First-principles data

With HSE06, we obtain for Ag1 Mo3 (space group P2/m) a bulk modulus of 196 GPa.

With HSE06, we obtain for Ag1 Au1 Mg1 Zr1 (space group F4̄3m) a bulk modulus of 111 GPa.

Calculations on S4 Te1 Zr1 (space group P2/m) with rVV10 yield a bulk modulus of 36 GPa.

With BEEF-vdW, we obtain for As1 In1 S1 (space group P2₁/m) a bulk modulus of 27 GPa.

Calculations on As6 In7 N1 (space group R3m) with PBEsol yield a bulk modulus of 59 GPa.

With PET-MAD-S 1.6 (machine-learned potential), we obtain for Pb2Si (space group P3m1) a bulk modulus of 41 GPa.

Calculations on K1 Li1 Mg1 S2 (space group I4̄m2) with PBEsol yield a bulk modulus of 28 GPa.

Calculations on Pd1 Si1 Te1 (space group F4̄3m) with HSE06 yield a bulk modulus of 96 GPa.